Simulation summary

Formula; Space group; System; Method; Remark; Result
Mn2SSe2; -; two-dimensional crystal; rVV10; -; "mean density of states in a window of roughly ±0.2 eV centred on EF 0.509 states/eV per atom; spin polarisation in the vicinity of the Fermi level 26.43 %; highest spin magnetic moment among all atomic sites 3.702 Bohr magnetons"
Al4CoNiPt2; Pmmm; -; PBEsol+SOC; -; net magnetization 0.09 μB per atom
Mn4Fe2AlGa; Pmmm; 1 + 1 superlattice; PBEsol+DMFT; -; calculated E_gap 0.00 eV
In2SeS; P4/mmm; 3 + 3 superlattice; r²SCAN; -; "volumetric mass density 5.931 g cm⁻³; mean nearest-neighbour distance 2.819 Å; lattice parameter a 4.069 Å; c-axis lattice parameter 17.28 Å; avg. distance from Se to its 6 NNs 2.908 Å; avg. distance from S to its 6 NNs 2.849 Å"
PSi; -; two-dimensional crystal; rVV10; -; formation energy per atom -0.08 eV atom⁻¹
LiNbO2; P63/mmc; -; MACE-MPA-0 (machine-learned potential); -; formation energy per atom -2.41 eV atom⁻¹
Hf4IrNi2Zn; R-3m; -; PBEsol; -; mean density of states in a window of roughly ±0.4 eV centred on EF 0.646 states/eV per atom
HfN2TiW4; P21/m; (2+2) SL; MACE-MPA-0 (machine-learned potential); -; bulk modulus B0 278 GPa
AlGaHf2In2Ti2; Pmm2; (1+1) SL; HSE12s+SOC; -; mean density of states in a window of roughly ±0.4 eV centred on EF 0.532 states/eV per atom
Yb4Bi2O; I4/mmm; -; SevenNet-l3i5 (machine-learned potential); -; "modulus of rigidity (Hill average) 23.20 GPa; VRH-averaged elastic modulus E 60.73 GPa; elastic stiffness constant C11 94.62 GPa; elastic stiffness constant C12 37.62 GPa; elastic stiffness constant C13 30.49 GPa; elastic stiffness constant C33 90.82 GPa"
CuIrPt; C2/m; -; MACE-MPA-0 (machine-learned potential); -; Debye temperature ΘD from the average sound velocity 314.7 K
GeO4Ti; P21; (2+2) SL; r²SCAN; doubtful; directionally averaged hole effective mass (harmonic mean) 2.974 m0
GaIr2W; P4/mmm; -; MS-B86bl; -; mean density of states in a window of roughly ±0.4 eV centred on EF 0.365 states/eV per atom
AgCo8Fe; P2/c; (2+2) SL; PBEsol; -; formation energy per atom 0.16 eV atom⁻¹
Al3CuRu2; Cmmm; -; PET-OMat-S (machine-learned potential); -; bulk modulus B0 169 GPa
As2STe2; -; two-dimensional crystal; LDA; -; ionisation energy 5.11 eV
AlFe4GaNi2; P-4m2; (1+1) SL; MS-PBEl; -; formation energy per atom -0.31 eV atom⁻¹
AgCdY2; Fm-3m; -; LDA (VWN); -; calculated E_gap 0.00 eV
La2O2STe; Aem2; (2+2) SL; PBEsol; -; mean density of states in a window of roughly ±0.4 eV centred on EF 0.059 states/eV per atom
Ca2O6PbZr; C2/m; -; HSE06; -; calculated E_gap 3.69 eV
KNaTe; P4/nmm; -; r²SCAN; -; effective mass of electrons 0.25 m0
GaOPZn; Pmc21; -; BEEF-vdW; doubtful: it includes the strain energy of another functional's geometry; formation energy per atom -0.77 eV atom⁻¹
Co2SiY; Cmcm; -; HSE12s; -; mean density of states in a window of roughly ±0.4 eV centred on EF 0.366 states/eV per atom
ClEuH; P4/nmm; -; r²SCAN; -; calculated E_gap 0.38 eV